First-principles data

When the (101) surface of CaLa2Cu2O6 (I4/mmm) (3.7 Å film) is calculated with DFT-PBEsol, the surface energy σ is 0.99 J/m^2.